{"compound": "MgCo₃O(PO₄)₃", "space_group": "P1̄, triclinic", "method": "r2SCAN+U", "magnetization M [μB per atom]": 0.00}
{"compound": "Ag₂HfF₆ (silver hafnium fluoride)", "space_group": "P2₁/c, monoclinic", "method": "DFT-r2SCAN", "energy separation between the two highest valence bands [eV]": 0.00}
{"compound": "Ni2SbSe2", "space_group": "P63/mmc", "method": "r2SCAN+rVV10", "ħω_p [eV]": 3.20, "vF,rms [×10⁵ m/s]": 4.19, "ρ0λ product [×10⁻¹⁶ Ω m²]": 20.8, "minimum plasma frequency [eV]": 2.15, "max. plasma freq. [eV]": 3.61, "figure of merit ρλ along the optimal transport axis [×10⁻¹⁶ Ω m²]": 16.3}
{"compound": "Cs2RbSb2Br9", "space_group": "P-3m1", "method": "r2SCAN+rVV10", "calculated direct band gap [eV]": 2.01, "calculated Eg^SOC [eV]": 1.91}
{"compound": "TmCo₆Ge₆ (thulium cobalt germanide)", "space_group": "P6/mmm, hexagonal", "method": "DFT-r2SCAN", "reflectivity at 450 nm [%]": 48, "reflectivity at 550 nm [%]": 46, "reflectivity at 633 nm [%]": 45, "reflectivity at 650 nm [%]": 45}
{"compound": "Cs2KAg3As2", "space_group": "R-3m", "method": "r2SCAN+rVV10", "formation energy from the elements [eV atom⁻¹]": -0.38}
{"compound": "C5H10BrN3O", "space_group": "P-1", "method": "r2SCAN+rVV10", "elastic stiffness C45 [GPa]": 0.4, "elastic stiffness C46 [GPa]": 0.3, "elastic stiffness C56 [GPa]": -0.2}
{"compound": "Ba-Cu-Ga compound BaCu₃Ga₂", "space_group": "C2/m, monoclinic", "method": "DFT-r2SCAN", "real part of the dielectric constant at a wavelength of 633 nm": -4.9, "imaginary part of the relative permittivity at 633 nm": 13}